Computed values

| Crystal | Space group | Case | Method | Remark | Result |
|---|---|---|---|---|---|
| bare NiAl(110) surface | - | ordered monolayer of the sulfonic acid C18H38O3S (R-SO3H → RSO3* + ½ H2, R = octadecyl), 3.46 molecules/nm², 2 per cell | rev-vdW-DF2 | this kind of calculation missed its lab check; such tilts were far too large | mean θ_tilt (tail axis to surface normal) 53.5 deg |
| ordered GeSe₀.₇₅S₀.₂₅ | #2 | strontium-for-germanium substitution, ordered alloy, 2i site, 1 S + 2 Se nearest neighbours at a mean 2.53 Å, under the growth conditions most favourable to the defect, Δμ_Sr = -4.66 eV, Δμ_Ge = 0 eV | r²SCAN+rVV10 with HSE06 band edges | not converged with the cell's size; not checked against measurements | charge-state 0 formation energy (EF at the VB maximum) 0.78 eV; formation energy for EF in the middle of the band gap 0.78 eV |
| tetragonal PbTiO3 | P4mm | interstitial Ar | HSE06 hybrid DFT | the carriers may be the host's own; a lower state may be missing; a charge may not be stable; the host's gap is unsure; the guest may have taken a host atom's site; this method missed its lab check | (4+/2+) defect level above the top of the valence band 0.27 eV; (4+/2+) defect level below the bottom of the conduction band 2.85 eV |
| Si–O bond cleavage by H₃PO₄ in the low-k organosilicate cluster model Si(CH₃)(OH)₂-OSiH₃ in aqueous solution | - | A-type (associative) path, +1 explicit H2O, 1 M etchant | r²SCAN-D4/SMD//B3LYP-D4 | this method missed its lab check | relative Gibbs energy of the pre-reactive complex (25 °C, separated reactants as zero) 8.5 kJ/mol; free energy of TS1 (Si–O formation with H transfer) relative to the isolated reactants at 25 °C 87.9 kJ/mol; Gibbs free energy change for forming the intermediate adduct from the separated reactants at 25 °C 61.6 kJ/mol; Gibbs free energy change ΔG on going from the separated reactants to the second TS (Si–O scission) at 25 °C 65.0 kJ/mol; Gibbs energy ΔG of the post-reactive complex relative to the reactants at infinite separation (25 °C) 11.8 kJ/mol |
| bare TiN(100) surface | - | N atom (in C6H18N3Sn; bonded to 2 C and Sn, and to Ti of the surface; one of 3 alike) of the adsorbed product of the step Sn(NMe2)4 → Sn(NMe2)3* + NMe2*, coverage 0.86 × 10¹⁴ cm⁻² | r²SCAN on r²SCAN+rVV10 geometries | the product may have lower forms; the hole is probably overscreened in this small cell | Bader charge of N with the core hole (hole charge included) -1.18 e; screening electrons gained by the adsorbate with the core hole (Bader count, which overstates charge transfer) 0.50 |
| scission of surface-bound Hf(NH₃)I₂ into surface-bound HfI₂ and NH₃ on the Hf/N termination of HfN(100) | - | - | harmonic transition-state theory on RPBE//rev-vdW-DF2 | - | base-10 logarithm of the forward reaction rate constant in s⁻¹ at 200 °C 5.5; base-10 logarithm of the forward reaction rate constant in s⁻¹ at 300 °C 6.9; base-10 logarithm of the forward reaction rate constant in s⁻¹ at 400 °C 7.8; log10(k_rev/s⁻¹) at 300 °C, per site at unit coverages 6.2 |
| perovskite CaTiO₃ with 1 Mg_Ti and 2 Nb_Ti substitutions in 8 formula units | - | minimum-energy configuration among those sampled, fully optimized, P1 symmetry, a ≤ b ≤ c in pseudocubic notation, monodomain, clamped-cell response at 0 K | r²SCAN+rVV10 with PBEsol's Born charges and ε∞ | this method missed its lab check; the cell is polar, so this may be a frozen ferroelectric's response; r2SCAN+rVV10 overestimates undoped CaTiO3's permittivity | large-signal εr (E ∥ b, ±1 MV/cm) 140; induced polarization ΔPb at 1 MV/cm (E ∥ b, polarity with the weaker response) 10.56 μC/cm2; dielectric energy density at 1 MV/cm applied in the less easily polarised sense of the b axis 4.39 J/cm³; induced polarisation along the b axis at 1 MV/cm (softer polarity) 14.10 μC/cm2; energy stored per unit volume in a 1 MV/cm field along the softer of the ±b directions 4.45 J/cm³ |
| low-cristobalite SiO₂(101) (single-silanol coverage: 4.9 nm⁻²) | - | band of the symmetric C-H stretch of CH3 bonded to C (3 modes per cell) at the reacting site after the step O-HfCl3* + tBuOH → O-HfCl2(OtBu)* + HCl (earlier: HfCl4 binds at O-H and loses Cl as HCl), A_cell = 1.6 nm² | DFT (PBEsol) | the product may have lower forms | average length of the bonds undergoing the stretching vibration 1.104 angstrom |
| surface reaction Si₃H₈* → SiH₃SiH₂* + SiH₃* over Si-terminated C54-phase TiSi₂(111) pre-covered by 3.7 adsorbed N(CH₃)₂ per square nanometre | - | lateral cell area: 1.36 nm² | r²SCAN+rVV10//rev-vdW-DF2 | the same calculation in rev-vdW-DF2 missed its lab check on clean surfaces' barriers; the layer rearranges into a higher form than its reference, and a lower one may exist; a lower path, on which other bonds change too, may exist; it binds differently on the clean surface | change in transition-state energy from the clean surface, with both energies relative to the gas 1.48 eV |
| monoclinic hafnium oxide | - | yttrium-for-hafnium substitution next to a lutetium-for-hafnium substitution, charge 0, atom: O with 1 O at 1.50 Å, 1 Hf at 2.20 Å, 1 Lu at 2.20 Å and 1 Y at 3.02 Å, 2.2 Å from the defect | r2SCAN meta-GGA | - | ground-state partial charge on oxygen from Bader analysis -0.73 e; Bader charge difference Δq of O (defective minus pristine crystal) 0.57 e |
| interstitial In in amorphous Ru₇₂B₂₈ | - | inserted into the largest voids, then relaxed, average over sites | r2SCAN meta-GGA | a learned potential made the glass | atoms-in-molecules (AIM) charge on In at the saddle of the easiest diffusion jump 0.64 e; In Bader volume in the transition state for the lowest-barrier migration hop 14.4 Å³; magnetic moment on In at the transition state for the lowest-energy-barrier hop 0 Bohr magnetons; nearest-neighbor distance of In at the saddle point of the lowest-barrier hop 2.48 angstrom |
| reaction Al(CH3CH(CH2)CH3)(hfac)* → Al(hfac)* + CH3CH(CH2)CH3* on Al/Cu-terminated θ-CuAl2(101) | - | hfac: hexafluoroacetylacetonate | RPBE//rev-vdW-DF2 | - | forward barrier Ea,fwd, referenced to the adsorbed reactant 0.90 eV |